DFT results

| formula | symmetry | system | method | remark | result |
|---|---|---|---|---|---|
| monoclinic LiBa2Fe2N3 | C2/c, monoclinic | - | DFT-r2SCAN | - | theoretical band gap 0.71 eV |
| tetragonal NdFe2Ge2 | I4/mmm, tetragonal | - | DFT-r2SCAN | - | shear modulus 55 GPa; Young's modulus 140 GPa |
| 6H-SrIrO3 | C2/c | (021) surface | DFT-r2SCAN | perhaps lowered by a distortion | surface energy 1.07 J/m2 |
| tetragonal Nb2MoB2 | P4/mbm, tetragonal | (100)-oriented surface | DFT-r2SCAN | - | work function 4.00 eV |
| orthorhombic Ca2LaFe2GaO8 | Pmc2_1, orthorhombic | - | DFT-HSE06 | - | formation energy -2.54 eV/atom |
| monoclinic ordered MgIn0.25Al0.75CrS4 | P2/m, monoclinic | (001)-oriented surface | DFT-r2SCAN | - | surface energy 0.69 J/m2 |
| cubic Co2AuTe4 | Fd-3m, cubic | (311)-oriented surface, no spin | r2SCAN+rVV10 | - | surface energy 0.82 J/m2 |
| Ta4CoGe | I422 | no spin | DFT-r2SCAN | - | density 14.76 g/cm³; cohesive energy 7.04 eV/atom; states at Fermi level 0.844 per eV per atom |
| orthorhombic CaPbAl4O8 | Imm2, orthorhombic | - | r2SCAN+rVV10 | - | net magnetic moment 0.00 μB/atom |
| Sc4Pd3In | R-3m | - | DFT-r2SCAN | - | formation energy -0.80 eV/atom |
| orthorhombic Fe2Co3Al | Cmmm, orthorhombic | (110)-oriented surface | DFT-r2SCAN | - | work function 4.38 eV |
| Pd5TlSb3 | Cmcm | (021) surface | DFT-r2SCAN | - | surface energy 0.68 J/m2 |
| double perovskite LiLa2SbO6 | - | - | DFT-r2SCAN | - | shear modulus 58 GPa; Young's modulus 144 GPa |
| monoclinic Ba19Ga9N9 | C2/m, monoclinic | - | r2SCAN+rVV10 | - | formation energy -0.62 eV/atom |
| tetragonal Sr8ZnMn3Ge8O4S24 | I-4, tetragonal | - | DFT-HSE06 | - | theoretical band gap 3.37 eV |
| ZnBe3Te4 | I-42m | - | DFT-HSE06 | - | volume 23.9 Å³/atom |